| Compound | Symmetry | Case | Theory | Remark | Result | expt. |
|---|---|---|---|---|---|---|
| Zr4Sc | I4/m, #87 | - | rev-vdW-DF2 | - | volume 22.7 Å³ per atom | - |
| Ag8Cu | I4/mmm, #139 | - | r²SCAN | - | volume 16.7 Å³ per atom | - |
| ZnHgMgTe3 | Cm, #8 | - | PET-OMAD-S (machine-learned potential) | - | bulk modulus 40 GPa | - |
| AlB2P3 | P3m1, #156 | under 12 GPa pressure | PET-OMAD-S (machine-learned potential) | - | lowest optical phonon at the zone centre (negative if imaginary) 101.8 cm⁻¹ | - |
| GaAl2B2P5 | Cm, #8 | - | r²SCAN | - | energy of formation -0.41 eV per atom | - |
| HfCu2MgTe4 | I-42m, #121 | - | GGA-PBEsol | without LO-TO splitting | top optical phonon 244 cm⁻¹ | - |
| Au2VNb2 | Fmmm, #69 | - | MGGAC | - | calculated band gap 0.00 eV | - |
| ZnNb5 | P-62m, #189 | - | HSE | - | density of states within about 0.2 eV of the Fermi level 0.985 states/eV per atom | - |
| cristobalite-type AlPO4 | I-4, #82 | (001) plane strained biaxially by -3% | HSE | - | lattice constant a 4.935 Å; lattice constant c 7.505 Å; density 2.216 g/cm³; mean distance to the nearest neighbour 1.555 Å; shortest distance from P to its first shell of neighbours 1.519 Å; longest distance from P to its first shell of neighbours 1.519 Å | unstrained AlPO4 (berlinite (trigonal), P3121): density 2.62 g/cm³ (from lattice parameters) |
| In2Ni4CaLa | P-6m2, #187 | - | DFT-LDA | - | calculated band gap 0.00 eV | - |
| BiScKCsTe4 | P2/m, #10 | - | r²SCAN | - | volume 37.1 Å³ per atom | - |
| Cu2TaW | P-6m2, #187 | - | EAM (force field) | without LO-TO splitting | top optical phonon 224 cm⁻¹ | - |
| Ni5Sc | F-43m, #216 | - | PBEsol+SOC | - | density of states within about 0.2 eV of the Fermi level 1.447 states/eV per atom | - |
| CdZnFe2Ti8 | I4/mmm, #139 | +1.5% strain applied along the [001] axis | vdW-DF-cx | - | calculated band gap 0.00 eV | - |
| Sc2ZrPdPt2 | C2/c | -1% biaxial strain in the (001) plane | SevenNet-0 (machine-learned potential) | - | volume 19.2 Å³ per atom | - |
| CsCl-type RuSi | Pm-3m, #221 | - | rSCAN | - | density of states within about 0.2 eV of the Fermi level 0.124 states/eV per atom | - |
| ZnHgCdMg2Se5 | Cm, #8 | in the Mg2CdHgZnS5 lattice | GGA-PBEsol | without LO-TO splitting | top optical phonon 361 cm⁻¹ | - |
| InAsS3 | C2/m, #12 | - | optB88-vdW | doubtful: it includes the strain energy of another functional's geometry | energy of formation -0.38 eV per atom | - |
| Al4GaP2As3 | I-4m2, #119 | - | HISS | - | calculated smallest direct gap 2.575 eV | - |
| Ru2Co3Ag | P4/mmm | - | vdW-DF2 | doubtful: it includes the strain energy of another functional's geometry | energy of formation 0.35 eV per atom | - |
| Al5P4As | I-4, #82 | under 1 GPa pressure | r²SCAN | - | lowest optical phonon at the zone centre (negative if imaginary) 148.2 cm⁻¹; mean lattice thermal conductivity at 300 K 50.22 W/(m K); lattice thermal conductivity across the c axis at 300 K 50.15 W/(m K); lattice thermal conductivity along the c axis at 300 K 50.34 W/(m K); mean lattice thermal conductivity at 300 K with a single isotope of each element 50.22 W/(m K) | - |
| Tl2HfBr6 | C2/m | - | GLLB-SC | - | hole mass (harmonic mean over directions) 1.809 m_e | - |
| TiRhAs | F-43m | - | r²SCAN | - | static permittivity 24.7 | - |
| Sc6AlN7 | Immm | - | MACE-MPA-0 (machine-learned potential) | - | lowest optical phonon at the zone centre (negative if imaginary) -102.0 cm⁻¹ | - |
| LaZnGa2 | R-3m | - | r²SCAN | - | resistivity at 300 K 27.5 μΩ cm | - |
| Au2AgTeSe3I | Cm, #8 | - | r²SCAN | - | calculated smallest direct gap 0.970 eV | - |
| Au2N2C2SO | Pm, #6 | +3% biaxial strain parallel to (001), zero out-of-plane strain | rVV10 | without LO-TO splitting | top optical phonon 2161 cm⁻¹ | - |
| Pt4MoW | P4/mmm, #123 | +0.8% strain applied along the [001] axis | HSE | - | lowest optical phonon at the zone centre (negative if imaginary) 46.15 cm⁻¹ | - |
| SnAuSb | P3m1, #156 | under 1.5 GPa pressure | r²SCAN | - | density of states within about 0.2 eV of the Fermi level 0.417 states/eV per atom; mean Fermi velocity 11.72 10⁵ m/s | - |
| Ca2Ni3Au | R-3m | - | AM05 | - | density of states within about 0.2 eV of the Fermi level 0.822 states/eV per atom | - |
| TaNaO3 | R-3, #148 | - | GGA-PBEsol | - | lowest optical phonon at the zone centre (negative if imaginary) 112.0 cm⁻¹; mean lattice thermal conductivity at 300 K 4.704 W/(m K); lattice thermal conductivity across the c axis at 300 K 5.889 W/(m K); mean lattice thermal conductivity at 300 K with a single isotope of each element 4.705 W/(m K) | - |
| Ra2NaO6Br | Fm-3m, #225 | (001) plane strained biaxially by -0.5% | r²SCAN | without LO-TO splitting | top optical phonon 628 cm⁻¹ | - |